{"compound": "Hg3ZnSeSTe2", "space_group": "#38", "method": "r²SCAN+D3(BJ)-ATM", "ΔH_mix relative to Hg3ZnSe2Te2 (Amm2) and Hg3ZnS2Te2 (Amm2) [meV atom⁻¹]": -3.270}